Simulation summary

Formula, System, Functional, Remark, Result
C vacancy near the interface of nitrided SiO2 on the polar faces of 4H-SiC, "3.8 Å into the 4H-SiC from interface 1, the Si face, (0001), of 4H-SiC against nitrided SiO2, at a site bonded to 4 Si", HSE, one site in one model; this method missed its lab check, transition level above valence band of amorphous SiO2 (+1/0) 4.10 eV; transition level below conduction band of amorphous SiO2 (+1/0) 3.38 eV; transition level above valence band of 4H-SiC (0/-2) 2.58 eV; transition level below conduction band of 4H-SiC (0/-2) 0.55 eV; transition level above valence band of amorphous SiO2 (0/-2) 5.10 eV; transition level below conduction band of amorphous SiO2 (0/-2) 2.37 eV
interstitial H near the interface of amorphous La2O3 on amorphous SiO2, "1.6 Å into the amorphous La2O3 from interface 2, bonded to 1 La + 1 O at charge +1, bonded to 3 La at charge -1", HSE, "one site in one model; a metastable level; the H stays a proton, with its electrons on the stack's own atoms; this method missed its lab check", transition level above valence band of amorphous SiO2 (0/-1) 4.40 eV; transition level below conduction band of amorphous SiO2 (0/-1) 3.07 eV
Mo vacancy near the interface of amorphous SiO2 on monolayer MoS2, "depth 3.1 Å in the MoS2 monolayer from interface 1, 6 S neighbours", HSE06+D3(BJ), one site in one model; includes a wider rearrangement of the stack; the carrier is trapped on other atoms nearby; a broken-symmetry spin state; this method missed its lab check, transition level above valence band of amorphous SiO2 (-1/-2) 4.02 eV; transition level below conduction band of amorphous SiO2 (-1/-2) 3.45 eV
an O vacancy near the interface of orthorhombic HfO2(100) on amorphous SiO2, "4.5 Å into the orthorhombic HfO2 from interface 1, at a site bonded to 3 Hf", HSE, one site in one model; a metastable level; this method missed its lab check, transition level above valence band of amorphous SiO2 (-1/-2) 5.76 eV; transition level below conduction band of amorphous SiO2 (-1/-2) 1.71 eV